* clean Si(001)-(2×1) surface with one Ga substituted just below the reaction site, reaction SiH2Cl2(g) → SiHCl2* + H* (dissociative adsorption) at the two atoms of one dimer (bare Si and bare Si), lateral cell area of 2.36 nm²: transition-state theory on rev-vdW-DF2//r²SCAN+rVV10 (remark: r2SCAN+rVV10 missed its lab check on barriers) log10(k/s⁻¹) from the adsorbed state at 800 °C 11.2
* rock salt ZnO with Be on 8.33% of the cation sites, stress-free, one quasi-random Zn44Be4O48 cell: r²SCAN+rVV10 average Bader charge of Zn 1.34 e, average Bader charge of Be 1.76 e, average Bader charge of O -1.37 e
* Be-substituted rocksalt MgO (1 Be_Mg per 16-f.u. cell), (111) film at -2% biaxial strain, space group Cm, pseudocubic axes a ≤ b ≤ c, single domain at 0 K and fixed strain: r²SCAN+rVV10 with PBEsol's Born charges and ε∞ (remark: this method missed its lab check; r2SCAN+rVV10 misses the rise in permittivity seen in real (Be,Mg)O films) static relative permittivity ε$_{r}$ (lowest principal value) 8.90, principal static dielectric constant ε$_{2}$ (ε$_{1}$ ≤ ε$_{2}$ ≤ ε$_{3}$) 9.07, largest principal static dielectric constant 9.89
* first intermediate in the aqueous cleavage of the Ge-Ge bond of GeHF2-GeH3 (a cluster model of germanium) by F⁻, 3 further explicit waters, etchant at 1 mol/L, associative path; at this point: adduct: B3LYP-D4/C-PCM germanium–germanium separation along the bond to the leaving group 2.434 Å
* reaction Cu(cyclo[CH2CH2CHCHCH2CHCHCH])(hfac)* → Cu(hfac)* + cyclo[CH2CH2CHCHCH2CHCHCH]* on Cu(111), hfac: hexafluoroacetylacetonate: harmonic transition-state theory on optB88-vdW//rev-vdW-DF2 (remark: the same calculation in rev-vdW-DF2 missed its lab check on barriers; no saddle, as the path falls straight to the products) decadic logarithm of the forward rate coefficient in s⁻¹ at 200 °C 10.5, decadic logarithm of the forward rate coefficient in s⁻¹ at 300 °C 11.0, decadic logarithm of the forward rate coefficient in s⁻¹ at 400 °C 11.3, log10 k$_{b}$ (s⁻¹ per site, unit coverages) at 300 °C 13.1
* amorphous Ga-Zn-O with Ga:Zn = 1:2, Zn atom (bonded to 6 O; to 5 O without the defect; 3.70 Å from the defect) at interstitial H (charge -1; as H on metal; nearest metals Zn at 1.6 Å, Zn at 1.8 Å, Zn at 2.8 Å, Zn at 3.2 Å and Ga at 3.3 Å): LAK on r²SCAN geometries (remark: such values missed their lab check; a learned potential made the glass; usually not the lowest form at this charge; includes a lasting rearrangement of the glass; the sign means little, as η is near 1) zinc-67 quadrupolar coupling C_Q 13.6 MHz
* gaseous GeCl2(OMe), name: dichloro(methoxo)germanium: ωB97M-V//ωB97X-D3(BJ) E(cation, optimized) − E(cation, neutral geometry) -1.20 eV, anion relaxation energy (E$_{relaxed}$ − E$_{neutral}$ geometry) -1.08 eV
* loss of AsH$_{3}$ from NbCl$_{5}$(AsH$_{3}$) to give NbCl$_{5}$ in the gas phase: B2GP-PLYP-D3(BJ)//ωB97X-D3(BJ) (remark: not checked against measurements) BDE at 0 K 0.59 eV
* isolated neutral As–In diatomic system, lowest-energy state found, zero impact parameter, as a function of c.m. collision energy: scalar-relativistic Hartree-Fock (remark: not checked against measurements) minimum internuclear distance at a collision energy of 1 eV 2.151 Å, minimum internuclear distance at a collision energy of 3 eV 1.965 Å, minimum internuclear distance at a collision energy of 10 eV 1.697 Å, minimum internuclear distance at a collision energy of 30 eV 1.416 Å, minimum internuclear distance at a collision energy of 100 eV 1.130 Å, minimum internuclear distance at a collision energy of 300 eV 0.899 Å
* gallium(III) phosphide, V$_{\mathrm{Ga}}$ center, charge 0, spin 3/2, about Td symmetry, nucleus: Ga with 4 P at 2.36 Å, 5.95 Å from the atom with the most spin, mean of 12 alike: DD-PBE0 on HSE06 geometries (remark: the isotropic part lacks core polarization) isotropic hyperfine parameter a(⁶⁹Ga) -0.68 MHz, axial hyperfine coupling constant b of ⁶⁹Ga (with A∥ = a + 2b) 0.10 MHz
* TS2 of the aqueous SiH$_{2}$(OH)-SnH$_{3}$ + H2O reaction (Si–Sn cleavage, cluster model of SiGeSn), 3 further explicit waters, in pure water, direct path with no adduct; at this point: H transfer: B3LYP-D4/C-PCM silicon–tin separation along the bond to the leaving group 4.541 Å, imaginary-mode frequency ν$_{i}$ (magnitude) 1309 cm^-1
* MFM capacitor of tetragonal (P4mm) KNbO$_{3}$ (001) with its Ni-terminated NiAl(001) top and bottom electrodes shorted, ferroelectric thickness 17 cation layers, NbO$_{2}$ terminal planes, CsCl-structure NiAl contacts strained to match the film, ideally abrupt interfaces, one domain: r²SCAN+rVV10 (remark: not checked against measurements) through-thickness strain in the middle of the film relative to bulk strained to the same in-plane lattice -0.6 %, mean out-of-plane polar cation–anion displacement δ$_{z}$ in the bulk crystal 0.14 Å
* tungsten disilicide in I4/mmm, Mo$_{\mathrm{W}}$ center: RPBE on r²SCAN geometries (remark: not checked against measurements; may not be converged with the cell's size) heat of solution of molybdenum (references: bulk Mo and bulk W) -0.48 eV
* bare amorphous InGaZnO4, surface Zn atom (bonded to 3 O, and to C of the adsorbate; 1.7 Å below the adsorbate-free surface's top heavy atom) beside reacted MgCp2 (split into C5H5Mg (on O and Zn) and C5H5 (on In)), coverage 0.86 per nm²: HSE06 ΔSCF on r²SCAN+rVV10 geometries (remark: its lab check passed, but had no case like this; one small patch, and a learned potential made the glass; its calibration, in a metal, may not carry over; other products may be lower) E$_{B}$(Zn 2p3/2) (adsorbate-free surface E$_{vac}$ = 0, calibrated to one experimental line) 1027.61 eV
* amorphous Ga$_{2}$O$_{3}$, O atom (bonded to 3 Ga; 3.45 Å from the defect) (the lower in coupling of 2 such) at an O vacancy holding one H (charge -1; as H on metal; the missing O was bonded to 4 Ga; nearest metals Ga at 1.2 Å, Ga at 1.5 Å, Ga at 3.2 Å, Ga at 3.4 Å and Ga at 3.4 Å): LAK on r²SCAN geometries (remark: such values missed their lab check; a learned potential made the glass; metals trap two of the electrons, and in HSE06 such forms are almost never as stable as charge +1) ¹⁷O quadrupole coupling C_Q (eQV_zz/h) 3.92 MHz
* V_N near the Si$_{3}$N$_{4}$/GaN interface on the polar faces of GaN, 6.0 Å into the GaN from interface 2, the N face, (000-1), of GaN against Si3N4, total charge +2, reaction: H in the N vacancy → the vacancy + H on a nearby anion: r²SCAN + transition-state theory with a kT/h prefactor (remark: one path at one site in one model; the products have a lower arrangement; not checked against measurements) log10 of the ZPE-corrected reverse rate constant in s⁻¹ at 125 °C 4.8, log10 of the ZPE-corrected reverse rate constant in s⁻¹ at 400 °C 8.4